First-principles data

Compound, Symmetry, System, Method, Remark, Result
CrNiPt6, P4/mmm, "neutral missing Pt atom (v(Pt)) (next to 4 Ni and 8 Pt), calculated in a cell of 32 atoms", DFT-PBEsol, doubtful: two programs disagree under PBEsol, total spin magnetic moment of the cell 6.424 μ_B
NiRuW2, -, "film, in (100) orientation,, approximately 8 Å in thickness, {110}-oriented with respect to the parent tetragonal axes", HISS, -, electronic density of states near the Fermi level (within about 0.2 eV) 0.536 states/eV per atom
Li8O6Ta, R-3, "O-site S (S(O)), dopant: S, 4.17%", DFT-PBEsol, -, electronic density of states near the Fermi level (within about 0.4 eV) 0.325 states/eV per atom
Cd3O8Sn2Zn, Pm, "neutral missing Sn atom (v(Sn)) (site 1 of 2), calculated in a cell of 28 atoms", DFT-PBEsol, -, total spin magnetic moment of the cell 4 μ_B; largest local magnetic moment (spin contribution) 0.680 μ_B